Computed values

Sc2OBr3 (space group C2/m)
functional: r2SCAN+rVV10
Bader partial charge averaged over Sc sites: 1.81 e
Bader partial charge averaged over O sites: -1.45 e
Bader partial charge averaged over Br sites: -0.70 e